With r2SCAN, we obtain for a Zn atom (bonded to 4 O; 2.46 Å from the defect) at an O vacancy holding two H (charge +2; as one H on metal and a hydroxyl; the missing O was bonded to 2 Ga and 2 Zn; nearest metals Ga at 1.7 Å, Ga at 2.3 Å, Zn at 2.4 Å, Zn at 2.5 Å and Ga at 3.5 Å) in gallium zinc oxide (amorphous, 2 Ga per 1 Zn) (remark: such values missed their lab check; a learned potential made the glass) a C_Q (e²qQ/h) of ⁶⁷Zn of 47.9 MHz and an electric field gradient asymmetry parameter of 0.48.
With r2SCAN, we obtain for an O atom (bonded to 3 Ga; to 2 Ga and 1 Zn without the defect; 2.01 Å from the defect) at an O vacancy (charge +2; the missing O was bonded to 2 Ga and 1 Zn; nearest metals Ga at 1.9 Å, Zn at 2.1 Å, Ga at 2.6 Å, Ga at 3.2 Å and Zn at 3.3 Å) in amorphous In-Ga-Zn-O (In:Ga:Zn = 1:3:2) (remark: such values missed their lab check; a learned potential made the glass) a C_Q (e²qQ/h) of ¹⁷O of 6.02 MHz and an electric field gradient asymmetry parameter of 0.11.